* Mn3Pd2 (space group P4/mmm, no. 123): LDA (remark: not the ground state; doubtful: it includes the strain energy of another functional's geometry) formation energy from the elements 0.19 eV atom⁻¹
* CsKSe (space group P4/nmm, no. 129): PET-OMAD-S (machine-learned potential) formation energy from the elements -1.10 eV atom⁻¹
* BiAlF6 (space group R-3, no. 148): r2SCAN+D4 (remark: doubtful: it includes the strain energy of another functional's geometry) formation energy from the elements -3.22 eV atom⁻¹
* In7NAs6 (space group R3m, no. 160): PBEsol formation energy from the elements -0.06 eV atom⁻¹
* Ru3CuSi2 (space group P4/mmm): optB88-vdW (remark: doubtful: it includes the strain energy of another functional's geometry) formation energy from the elements -0.22 eV atom⁻¹
* Sn3PtS3Se5 (space group P3m1, no. 156): rVV10 formation energy from the elements -0.36 eV atom⁻¹
* Rb2In2As2O (space group C2/m, no. 12): r2SCAN formation energy from the elements -0.92 eV atom⁻¹
* SrOBr (space group C2/m, no. 12): r2SCAN+D3(BJ) formation energy from the elements -2.34 eV atom⁻¹
* Ti4NbMo3C4 (space group R3m): vdW-DF-cx (remark: doubtful: it includes the strain energy of another functional's geometry) formation energy from the elements -0.46 eV atom⁻¹
* TaRuCu2 (space group I4/mmm, no. 139): HSE06 (remark: doubtful: it includes the strain energy of another functional's geometry) formation energy from the elements -0.12 eV atom⁻¹
* LiHfIrSi (space group F-43m, no. 216): r2SCAN formation energy from the elements -0.91 eV atom⁻¹
* LaAgSb (space group P63/mmc, no. 194): rSCAN formation energy from the elements -0.85 eV atom⁻¹
* AgAuSn (space group R-3m, no. 166): r2SCAN+rVV10 (remark: doubtful: it includes the strain energy of another functional's geometry) formation energy from the elements -0.03 eV atom⁻¹
* GaBP2 (space group P-4m2, no. 115): LDA formation energy from the elements -0.19 eV atom⁻¹
* RbCd3ZnPAs2 (space group Pmm2): HSE06 formation energy from the elements -0.30 eV atom⁻¹
* GaIn4P2As3 (space group I-4m2, no. 119): PET-MAD-S 1.6 (machine-learned potential) formation energy from the elements -0.38 eV atom⁻¹